Crystal & Space group & System & expt. & Theory & E_vac − EF [eV] \\
\hline
As1 Ni2(111) surface & No. 129 & spin polarization neglected & - & r2SCAN & 4.85 \\
B4 Ta2 V1(114) surface & No. 71 & - & - & r2SCAN & 3.93 \\
Co1 Ni7 Si8(110) surface & No. 2 & spin polarization neglected & - & r2SCAN & 5.16 \\
Al3 Mo1 Sc2(213̄1) surface & No. 166 & - & - & r2SCAN & 3.72 \\
Co2NbAl & I4/mmm & (114) surface & - & r2SCAN & 4.46 \\
O10 Ru2 Ta3(103) surface & No. 136 & - & - & r2SCAN & 5.40 \\
kappa-Hf₉W₄S(213̄0) surface & - & - & - & r2SCAN & 3.35 \\
Au1 Cs2 H2(011̄8) surface & No. 166 & - & - & r2SCAN+rVV10 & 1.53 \\
Zr5Pt2In4 & Pbam & (401) surface & - & r2SCAN & 4.05 \\
Sb2 Si1 V4(110) surface & No. 140 & - & - & r2SCAN & 5.02 \\
Al1 Mg1 N4 Ta1 W1(010) surface & No. 31 & - & - & r2SCAN & 3.33 \\
N5 Ti4 Zr1(310) surface & No. 87 & - & - & PBEsol & 2.78 \\
As2 Ta1(101̄) surface & No. 12 & - & - & r2SCAN & 5.03 \\
Mn1 P1 V1(101) surface & No. 62 & - & - & r2SCAN+rVV10 & 4.45 \\
Be3 Mo2 Si1(110) surface & No. 212 & - & - & r2SCAN & 4.82 \\
Ge1 Ru2 V1(211) surface & No. 225 & - & - & r2SCAN & 4.28 \\
Ni1 Pd1 Si2(111̄) surface & No. 11 & spin polarization neglected & - & r2SCAN & 4.82 \\
N1 Nd5 Se4(1̄21) surface & No. 2 & - & - & r2SCAN & 2.46 \\
Ta2NbW5Os & C2/m & (60-1) surface & - & r2SCAN & 4.52 \\
Al2 C1 Nb3(110) surface & No. 213 & - & - & r2SCAN+rVV10 & 4.13 \\
Pd3 Ta1(001) surface & No. 59 & - & - & r2SCAN & 4.77 \\
Nb1 Pd3(303̄1) surface & No. 194 & - & - & r2SCAN & 4.79 \\
Hf3 In1 S6(0001) surface & No. 162 & - & - & r2SCAN & 3.93 \\
Ga1 Hf1(111) surface & No. 63 & - & - & PBEsol & 4.49 \\
NaNi2Si2 & I4/mmm & (001) surface, no spin & - & r2SCAN & 2.36 \\
Al1 Ba1 Pd4 Si2(103) surface & No. 123 & - & - & r2SCAN & 3.35 \\
C2 Eu1 N2 Zr3(011̄5) surface & No. 166 & - & - & r2SCAN & 3.25 \\
alpha-Zr(213̄0) surface & - & - & Zr (P63/mmc): work function 4.21 eV (polycrystal, thermionic) & r2SCAN & 3.30 \\
Cr3 N2 Pt2(0001) surface & No. 164 & - & - & r2SCAN & 4.86 \\
Ni1 Ru1 W2(201) surface & No. 59 & spin polarization neglected & - & r2SCAN & 4.67 \\
Co1 Cu4 Ge1(001) surface & No. 11 & spin polarization neglected & - & r2SCAN & 4.68 \\
Cu1 Sn1 Zr1(0001) surface & No. 194 & - & - & r2SCAN & 2.93 \\